{"formula": "Ru₂SrBa₂KO₉", "sg": "P6₃/mmc", "xc": "r²SCAN", "crystallographic density D_x [g/cm^3]": 5.28, "E_hull (compound itself excluded from the hull) [meV atom⁻¹]": 37, "crystal binding energy relative to isolated atoms [eV atom⁻¹]": 5.03, "DOS at the Fermi level [per eV per atom]": 0.34}
{"formula": "Mg₃Cr₂F₁₂ (magnesium chromium fluoride)", "sg": "P4̄2₁m", "xc": "r²SCAN", "bulk modulus [GPa]": 85}